PBEsol run on Hf3GeC (Cmcm), on the lattice of Hf3SiC finished: lowest ω_opt(Γ) (< 0 if imaginary) = 93.00 cm⁻¹
r2SCAN run on HfMo5 (No. 123) finished: lowest ω_opt(Γ) (< 0 if imaginary) = 81.42 cm⁻¹